Ir(acac)3* + H* → Ir(acac)2* + Hacac* on Ir(100), Hacac: acetylacetone (enol), acac: acetylacetonate / RPBE//rev-vdW-DF2 (remark: this method puts whole depositions too far uphill) / reaction energy at infinite separation of the adsorbed species: -1.19 eV
gas-phase oxidative addition Pt(CH3)2(cod) + HBr → PtH(CH3)2(cod)Br, cod: 1,5-cyclooctadiene / ωB97M-V//ωB97X-D3(BJ) (remark: this method missed its lab check on activation energies) / enthalpy of activation at 298 K (singlet pathway, from separated reactants): 72.6 kJ/mol
gaseous AuBr2, name: gold dibromide / r2SCAN-D4//ωB97X-D3(BJ) / adiabatic electron affinity (AEA): 3.90 eV
CaAu<sub>2</sub> (space group Imma) / r2SCAN (remark: not checked against measurements) / Ca s contribution to the projected density of states at the Fermi level: 27 % / Ca p contribution to the projected density of states at the Fermi level: 4 % / Ca d-orbital share of the PDOS at E<sub>F</sub>: 12 % / Au s contribution to the projected density of states at the Fermi level: 25 % / Au p contribution to the projected density of states at the Fermi level: 21 % / Au d-orbital share of the PDOS at E<sub>F</sub>: 11 %